{"formula": "InGaZnO4 in the amorphous state", "case": "O atom (bonded to 2 In and 2 Ga; 2.96 Å from the defect) at an O vacancy (charge 0; the missing O was bonded to 2 Ga and 1 Zn; nearest metals Ga at 1.6 Å, Zn at 1.6 Å, Ga at 1.7 Å, Zn at 3.1 Å and In at 3.3 Å)", "xc": "r²SCAN", "remark": "such values missed their lab check; a learned potential made the glass", "C_Q(¹⁷O) [MHz]": 4.07, "electric field gradient asymmetry parameter": 0.43}